Formula  Symmetry  Case  lab value  Functional  Result
MgFe2O4  Fd-3m  temperature: 300  -  Boltzmann equation in PET-OMat, on a structure that the potential relaxed and DFT didn't  Tr(κL)/3 at 300 K (BTE, ML interatomic potential) 19.60 W/m-K; BTE-calculated κ_latt in the direction of easiest heat flow at 300 K (ML interatomic potential) 19.60 W/m-K; κL along the lowest-κ direction at 300 K (MLIP, BTE) 19.60 W/m-K; lattice thermal conductivity anisotropy ratio κ_max/κ_min at 300 K (BTE, machine-learned potential) 1.00; orientation-averaged phonon thermal conductivity at 300 K excluding phonon-isotope scattering (BTE with MLIP force constants) 19.75 W/m-K; mean relative phonon linewidth at 300 K (BTE, machine-learning potential) 1.52 %
hexagonal TaSi₂N₄  P6₃/mmc  -  -  r²SCAN  E_form -1.2 eV per atom
wurtzite magnesium monosulfide  P6₃mc  -  MgS (Fm-3m): refractive index = 2.271 (at 589 nm, 298 K)  r²SCAN, of the electrons alone, at long wavelengths  birefringence 0.023; refr. index 1.939
monoclinic ScSe₂  C2/m  -  -  r²SCAN0  volume 24 Å3/atom
rhombohedral Zr₂CTe  R-3m  -  -  GGA-PBEsol  magnetic moment 0.0 μB/atom
monoclinic silicon monoarsenide  C2/m  -  -  r²SCAN+rVV10  magnetic moment 0.0 μB/atom
monoclinic W₂Bi₄O₁₁Te  P2/c  gap: HSE06, wavelength: 248, period: 100, width: 30, height: 150  -  r²SCAN with the gap of HSE06, with independent particles  index of refraction of the film at 248 nm 2.94; imaginary part of the film's refractive index at 248 nm 1.80
orthorhombic ZnIrZrCa₇  Cmcm  -  -  r²SCAN  maximum magnetic moment on an individual atom 0.05 μ_B; magnetic polarization J 0.02 T; magnitude of the spin polarisation P at the Fermi energy 2 %
Li2AgPS4  Pmn21  -  -  HSE06+D3  volume 19 Å3/atom
orthorhombic In₃S₄  Cmmm  -  -  r²SCAN, from the Fermi surface  mean plasma frequency 4.13 eV
orthorhombic ZnPtSc  Cmcm  -  -  r²SCAN  phonon contribution to the resistivity at T = 300 K along the best-conducting axis 9.09 micro-ohm cm; resistivity anisotropy ρ_max/ρ_min 2.66; Ziman resistivity ρe-ph at T = 77 K (r²SCAN) 2.47 micro-ohm cm; temperature coefficient of the phonon-limited resistivity at 300 K in r2SCAN 0.359 % per K; Drude mean free time of electrons at 300 K from the r2SCAN functional 13.6 fs; Drude plasma frequency calculated with r2SCAN 4.96 eV
Lu4C3  I-43d  temperature: 600, bands: hse06, carriers: electrons, doping: 19  -  r²SCAN's bands fitted to HSE06's (with spin-orbit coupling)  band gap used in the calculation (HSE06 with spin-orbit coupling) 1.13 eV
monoclinic bismuth pyrotitanate (Bi₂Ti₂O₇)  Cc  -  -  r²SCANh, of the electrons alone, at long wavelengths  refr. index 2.460; birefringence 0.050
La4RuN5  Immm  (001) surface  -  r²SCAN+rVV10  vacuum work function 2.7 eV
NaCa2Y2AsS4  C2/m  -  -  r²SCAN+rVV10  ρ 3.50 g cm⁻³; energy above the lowest-energy combination of other phases 36 meV/atom; E_coh 5.15 eV per atom
orthorhombic VZnCuO₄  Imma  -  -  r²SCAN+U  E_form -1.8 eV per atom